DFT results

Calculations on the reaction Ru(C6H6)(chd)* → Ru(cyclo[CCHCHCHCHCH])(chd)* + H* on Ru(0001) precovered with 2.5 CN per nm² (1.59 nm² cell, chd: 1,3-cyclohexadiene) with optB88-vdW//rev-vdW-DF2 (remark: the same calculation in rev-vdW-DF2 missed its lab check on clean surfaces' barriers; any barrier to entering the layer is left out) yield a transition-state energy referenced to the vapour-phase reactant of -1.27 eV.
Calculations on MoO$_2$Br$_2$* dissociation to MoO$_2$Br* + Br* on H/Mo(110) with 10.7 H atoms/nm² (periodic surface cell of 1.12 square nanometres) with rev-vdW-DF2 (remark: this method missed its lab check on clean surfaces' barriers; the layer rearranges into a higher form than its reference, and a lower one may exist) yield a transition-state energy referenced to the vapour-phase reactant of -4.16 eV and a ΔE$_{TS}$ relative to the clean surface (gas-phase reference for both) of 1.02 eV.